First-principles data

crystal & space group & case & theory & calculated largest spacing between adjacent energy levels near the Fermi level [eV] & calculated energy gap between occupied and unoccupied states [eV] & experimental value \\
\hline
orthorhombic Zn6MgO7 & Imm2, orthorhombic & neutral oxygen interstitial, 28 atoms per supercell & optB88-vdW & 1.382 & 1.382 & - \\
ilmenite-type lithium metaniobate & - & tellurium at the niobium position, substitution level 1/8 & GW (G0W0 from HSE06) & 3.059 & 1.886 & undoped LiNbO3 (trigonal, R3c): band gap 4.2 eV (single crystal) \\